Calculated properties

Compound; Symmetry; Case; Functional; Result
Sr₂AuN; R-3m; -; DFT-LDA; calculated smallest direct gap 0.560 eV
MnFeNi2; R3m; (11-20) surface, 7.3 Å film; r2SCAN meta-GGA; "density of states within about 0.2 eV of the Fermi level 0.678 states/eV per atom; spin polarisation near the Fermi level -43.70 %; largest spin moment on one atom 4.148 μB"
Al2B4N5P; R3; sheet, 2 layers; GW (G0W0 from r²SCAN); calculated smallest direct gap 2.836 eV
Ru8Si3Ge; Pm; -; BEEF-vdW; "density of states within about 0.4 eV of the Fermi level 0.870 states/eV per atom; energy of mixing from Ru2Si and Ru2Ge in the Pnma structure 4.575 meV/atom"
FeOsAl₄; Pmc2₁; -; r2SCAN meta-GGA; volume 14 Å³ per atom
LaNbPO; P4/nmm; N substituting for O, 1 in 8; PBEsol+DMFT; "largest lasting moment of a d shell in the paramagnet 0.180 μB; largest instantaneous moment of a d shell 1.721 μB"
Co2Pd3Ni; P3m1; -; PET-OMat-S (machine-learned potential); "elastic constant C44 42.23 GPa; Poisson's ratio (Hill average) 0.354; longitudinal speed of sound in a polycrystal 4.951 km/s; transverse speed of sound in a polycrystal 2.356 km/s; elastic Debye temperature 333.4 K"
Fe₂Pt₂PdNi₂; C2/m; -; GGA-PBEsol; net magnetic moment 1.2 μB per atom
RbGaSbH; P3m1; (11-20) surface, 6.5 Å film; HISS; calculated smallest direct gap 1.776 eV
TiCu₆Al₆; C2/m; Pb_Al defect (site 2 of 3), site fraction 1/12; r²SCAN+rVV10+SOC; density of states within about 0.4 eV of the Fermi level 0.298 states/eV per atom
Ga₂Al₂PAs₃; Cm; neutral V_As defect (site 4 of 4), 32-atom supercell, elemental reference states; GGA-PBEsol; formation energy 3.6 eV
TlCuTiTe₃(010); P2₁/m; 3.9 Å thin film; r²SCAN+SOC; electron affinity 4.4 eV
BeP₂ (beryllium diphosphide); P2₁/c; (001)-oriented surface, 6.9 Å thin film; HSE06 hybrid DFT; calculated band gap 1.9 eV
K₂CdSiTe₄; -; (100)-oriented film, slab thickness of about 13 Å, surface indexed in the ordered cell; HSE06 hybrid DFT; calculated band gap 2.1 eV
Pb₂HgO₂Cl₂(110); C2/m; 3.7 Å thin film; DFT-LDA; calculated smallest direct gap 3.100 eV
Fe₃Pt₂Ni(101); P4/mmm; 10.3 Å thin film; HISS; net magnetic moment 1.9 μB per atom
SrCaNb₂O₆; I-42m; Mg_Ca defect, site fraction 1/4; PBEsol+DMFT; "largest lasting moment of a d shell in the paramagnet 0.245 μB; largest instantaneous moment of a d shell 1.499 μB"
Ti₄CN₃(110); P2/c; 7.6 Å thin film; r²SCAN+D3(BJ); density of states within about 0.2 eV of the Fermi level 0.268 states/eV per atom
CsCuF₃(100); I4/mcm; 9.7 Å thin film; GGA-PBEsol; surface energy 0.2 J/m²
MgCo4Ga3; R-3m; (11-20) surface, 10.1 Å film; GGA-PBEsol; calculated band gap 0.0 eV
ZrSn₂S₆; P-31m; 2D form, 1-layer slab; GLLB-SC; hole mass (harmonic mean over directions) 0.544 m_e
Hf₆PdCu; C2/m; Cd_Cu defect, site fraction 1/4; r2SCAN meta-GGA; substitution energy 0.4 eV
SiO2; P6322; Li substituting for Si, 1 in 12; MACE-MPA-0+D3(BJ) (machine-learned potential); substitution energy 10.3 eV
CsLaTe2; P63/mmc; neutral Te interstitial, 32-atom cell; r2SCAN meta-GGA; largest shift of a host atom 3.079 Å